* orthorhombic PdY₂La (space group Cmcm, #63): r2SCAN La 5d PDOS at E_F (states/eV/La atom) 1.04, La 4f PDOS at E_F (states/eV/La atom) 0.092, Y 4d PDOS at E_F (states/eV/Y atom) 0.92, Pd 4d PDOS at E_F (states/eV/Pd atom) 0.096
* monoclinic In₄Pt₂Pd₃ (space group C2/m, #12): r2SCAN Pd 4d PDOS at E_F (states/eV/Pd atom) 0.20, Pt 5d PDOS at E_F (states/eV/Pt atom) 0.20, In 5s PDOS at E_F (states/eV/In atom) 0.054, In 5p PDOS at E_F (states/eV/In atom) 0.25
* monoclinic GaFeLa (space group C2/m, #12): r2SCAN La 5d PDOS at E_F (states/eV/La atom) 0.53, La 4f PDOS at E_F (states/eV/La atom) 0.065, Fe 3d PDOS at E_F (states/eV/Fe atom) 0.49, Ga 4s PDOS at E_F (states/eV/Ga atom) 0.027, Ga 4p PDOS at E_F (states/eV/Ga atom) 0.27
* IrAg2Sn8 (space group P-1): r2SCAN Ir 5d PDOS at E_F (states/eV/Ir atom) 0.47, Ag 4d PDOS at E_F (states/eV/Ag atom) 0.066, Sn 5s PDOS at E_F (states/eV/Sn atom) 0.072, Sn 5p PDOS at E_F (states/eV/Sn atom) 0.37
* tetragonal InZnAu₄Sr (space group I4̄m2, #119): r2SCAN Sr 4d PDOS at E_F (states/eV/Sr atom) 0.50, Au 5d PDOS at E_F (states/eV/Au atom) 0.069, Zn 3d PDOS at E_F (states/eV/Zn atom) 0.007, In 5s PDOS at E_F (states/eV/In atom) 0.11, In 5p PDOS at E_F (states/eV/In atom) 0.45
* Y2PdPt4Si3 (space group P-4m2): r2SCAN Y 4d PDOS at E_F (states/eV/Y atom) 0.56, Pd 4d PDOS at E_F (states/eV/Pd atom) 0.33, Pt 5d PDOS at E_F (states/eV/Pt atom) 0.40, Si 3p PDOS at E_F (states/eV/Si atom) 0.43
* tetragonal Y₄La₃ (space group I4/mmm, #139): r2SCAN La 5d PDOS at E_F (states/eV/La atom) 0.80, La 4f PDOS at E_F (states/eV/La atom) 0.093, Y 4d PDOS at E_F (states/eV/Y atom) 0.81
* Sc5Co2In2Ga (space group P4/mbm): r2SCAN Sc 3d PDOS at E_F (states/eV/Sc atom) 0.66, Co 3d PDOS at E_F (states/eV/Co atom) 0.22, In 5s PDOS at E_F (states/eV/In atom) 0.027, In 5p PDOS at E_F (states/eV/In atom) 0.34, Ga 4s PDOS at E_F (states/eV/Ga atom) 0.015, Ga 4p PDOS at E_F (states/eV/Ga atom) 0.53
* rhombohedral Zr₃RhS₆ (space group R3̄, #148): r2SCAN Rh 4d PDOS at E_F (states/eV/Rh atom) 0.78, Zr 4d PDOS at E_F (states/eV/Zr atom) 0.51, S 3p PDOS at E_F (states/eV/S atom) 0.094
* hexagonal Ru₃YSi₂ (space group P6/mmm, #191): r2SCAN Y 4d PDOS at E_F (states/eV/Y atom) 0.35, Ru 4d PDOS at E_F (states/eV/Ru atom) 0.84, Si 3p PDOS at E_F (states/eV/Si atom) 0.19
* Heusler GaPd₂Sc: r2SCAN Sc 3d PDOS at E_F (states/eV/Sc atom) 0.59, Pd 4d PDOS at E_F (states/eV/Pd atom) 0.25, Ga 4s PDOS at E_F (states/eV/Ga atom) 0.054, Ga 4p PDOS at E_F (states/eV/Ga atom) 0.54
* tetragonal NbMgSc₂ (space group P4/mmm, #123): r2SCAN Sc 3d PDOS at E_F (states/eV/Sc atom) 1.15, Nb 4d PDOS at E_F (states/eV/Nb atom) 1.10
* tetragonal In₆Ni₄La (space group I4̄2m, #121): r2SCAN La 5d PDOS at E_F (states/eV/La atom) 0.40, La 4f PDOS at E_F (states/eV/La atom) 0.026, Ni 3d PDOS at E_F (states/eV/Ni atom) 0.45, In 5s PDOS at E_F (states/eV/In atom) 0.016, In 5p PDOS at E_F (states/eV/In atom) 0.18
* monoclinic Al₂Zn₃Sr₂ (space group C2/m, #12): r2SCAN Sr 4d PDOS at E_F (states/eV/Sr atom) 0.62, Zn 3d PDOS at E_F (states/eV/Zn atom) 0.009, Al 3p PDOS at E_F (states/eV/Al atom) 0.39
* HfCd2In (space group P4/mmm): r2SCAN Hf 5d PDOS at E_F (states/eV/Hf atom) 0.87, Cd 4d PDOS at E_F (states/eV/Cd atom) 0.010, In 5s PDOS at E_F (states/eV/In atom) 0.006, In 5p PDOS at E_F (states/eV/In atom) 0.15
* Pr2Mo2C3 (space group P21/c): r2SCAN Pr 5d PDOS at E_F (states/eV/Pr atom) 0.47, Mo 4d PDOS at E_F (states/eV/Mo atom) 0.57, C 2p PDOS at E_F (states/eV/C atom) 0.094
* cubic Sn₁₂Au₄La (space group Im3̄, #204): r2SCAN La 5d PDOS at E_F (states/eV/La atom) 0.27, La 4f PDOS at E_F (states/eV/La atom) 0.20, Au 5d PDOS at E_F (states/eV/Au atom) 0.026, Sn 5s PDOS at E_F (states/eV/Sn atom) 0.029, Sn 5p PDOS at E_F (states/eV/Sn atom) 0.33
* monoclinic Sr₄CmTi₅O₁₅ (space group C2/m, #12): r²SCAN+U Sr 4d PDOS at E_F (states/eV/Sr atom) 0.020, Cm 6d partial density of states at the Fermi level per eV per Cm atom 0.025, Cm 5f partial density of states at the Fermi level per eV per Cm atom 0.13, Ti 3d PDOS at E_F (states/eV/Ti atom) 0.63, O 2p PDOS at E_F (states/eV/O atom) 0.013
* orthorhombic In₂Pd₃Mn (space group Cmmm, #65): r2SCAN Mn 3d PDOS at E_F (states/eV/Mn atom) 0.19, Pd 4d PDOS at E_F (states/eV/Pd atom) 0.19, In 5s PDOS at E_F (states/eV/In atom) 0.071, In 5p PDOS at E_F (states/eV/In atom) 0.33
* monoclinic Al₂Ga₁₂Zn₅ (space group C2/m, #12): r2SCAN Zn 3d PDOS at E_F (states/eV/Zn atom) 0.014, Ga 4s PDOS at E_F (states/eV/Ga atom) 0.068, Ga 4p PDOS at E_F (states/eV/Ga atom) 0.30, Al 3p PDOS at E_F (states/eV/Al atom) 0.26
* monoclinic ordered Y₃In₁.₅Al₀.₅ (space group P2₁/m, #11): r2SCAN Y 4d PDOS at E_F (states/eV/Y atom) 0.69, In 5s PDOS at E_F (states/eV/In atom) 0.018, In 5p PDOS at E_F (states/eV/In atom) 0.24, Al 3p PDOS at E_F (states/eV/Al atom) 0.18
* tetragonal Pd₄La₂GeSb₃ (space group P4̄m2, #115): r2SCAN Sb 5p PDOS at E_F (states/eV/Sb atom) 0.37
* monoclinic Sn₂Ga₅In₂ (space group C2/m, #12): r2SCAN In 5s PDOS at E_F (states/eV/In atom) 0.12, In 5p PDOS at E_F (states/eV/In atom) 0.23, Ga 4s PDOS at E_F (states/eV/Ga atom) 0.083, Ga 4p PDOS at E_F (states/eV/Ga atom) 0.27, Sn 5s PDOS at E_F (states/eV/Sn atom) 0.080, Sn 5p PDOS at E_F (states/eV/Sn atom) 0.38
* MgZr5Ru4 (space group P4/mmm): r2SCAN Zr 4d PDOS at E_F (states/eV/Zr atom) 0.30, Ru 4d PDOS at E_F (states/eV/Ru atom) 0.15